Calculations on a neutral Mn-on-As antisite in Sc3Zr3MnAs2 (space group P31m) (27-atom cell) with HSE12s yield an electronic DOS in a window of about ±0.4 eV centered on the Fermi energy of 0.702 states/eV per atom, a spin polarization near the Fermi level of 26.10 %, a total magnetic moment per cell of 7.39 Bohr magnetons and a highest spin moment of any atom of 4.363 Bohr magnetons.
Calculations on Pd<sub>8</sub>Cd<sub>3</sub>Ga (space group P1) with HSE06 hybrid DFT yield an electronic DOS in a window of about ±0.4 eV centered on the Fermi energy of 0.239 states/eV per atom and a mixing energy relative to Pd<sub>2</sub>Cd and Pd<sub>2</sub>Ga in the C2/m structure of -0.275 meV per atom.
With MGGAC, we obtain for ZrTi<sub>2</sub>NiSi<sub>4</sub> (space group Pm) an electronic DOS in a window of about ±0.4 eV centered on the Fermi energy of 0.534 states/eV per atom.
Calculations on La substituting for U in UAs (space group Fm-3m) (1 in 16) with PBEsol+SOC yield an electronic DOS in a window of about ±0.4 eV centered on the Fermi energy of 2.455 states/eV per atom, a total magnetic moment per cell of 26.42 Bohr magnetons, a highest spin moment of any atom of 1.630 Bohr magnetons and a maximum absolute local orbital moment of 2.499 Bohr magnetons.
Calculations on TbB<sub>12</sub> (space group Fm-3m) with DFT (PBEsol) yield an electronic DOS in a window of about ±0.4 eV centered on the Fermi energy of 0.384 states/eV per atom and a highest spin moment of any atom of 5.897 Bohr magnetons.
Calculations on a neutral H interstitial (H<sub>i</sub>) in Pd<sub>4</sub>GeSe<sub>8</sub> (space group R-3m) (calculated in a cell of 26 atoms) with vdW-DF-C09 yield an electronic DOS in a window of about ±0.4 eV centered on the Fermi energy of 0.431 states/eV per atom.
Calculations on B substituting for C (B<sub>C</sub>) in Yb<sub>2</sub>CN<sub>2</sub>O<sub>2</sub> (space group P-3m1) (1 out of 4) with HSE06 hybrid DFT yield an electronic DOS in a window of about ±0.4 eV centered on the Fermi energy of 0.700 states/eV per atom.
With r2SCAN meta-GGA, we obtain for Mn substituting for Co (Mn<sub>Co</sub>) (site 1 of 7) in Ru<sub>3</sub>Rh<sub>4</sub>Co<sub>7</sub> (space group P3m1) (dopant: Mn, 14.3%) an electronic DOS in a window of about ±0.4 eV centered on the Fermi energy of 1.050 states/eV per atom, a spin polarization near the Fermi level of -5.41 %, a total magnetic moment per cell of 13.56 Bohr magnetons and a highest spin moment of any atom of 3.093 Bohr magnetons.
Calculations on Cl substituting for S (Cl<sub>S</sub>) (next to 3 In and 1 Rh) in RhIn<sub>2</sub>S<sub>4</sub> (space group Imma) (1 out of 16) with DFT (PBEsol) yield an electronic DOS in a window of about ±0.4 eV centered on the Fermi energy of 0.223 states/eV per atom.
Calculations on neutral antisite Mg on the Cu sublattice (Mg<sub>Cu</sub>) in Mg<sub>4</sub>AuCu (space group I422) (calculated in a cell of 48 atoms) with r2SCAN meta-GGA yield an electronic DOS in a window of about ±0.4 eV centered on the Fermi energy of 0.328 states/eV per atom.
Calculations on Si substituting for Ga (Si<sub>Ga</sub>) (6-fold site) in SrNiGa<sub>3</sub> (space group I4mm) (dopant: Si, 16.7%) with r2SCAN meta-GGA yield an electronic DOS in a window of about ±0.4 eV centered on the Fermi energy of 0.440 states/eV per atom.
With DFT (PBEsol), we obtain for TiNb<sub>3</sub>B<sub>4</sub> (space group Pmm2) an electronic DOS in a window of about ±0.4 eV centered on the Fermi energy of 0.293 states/eV per atom.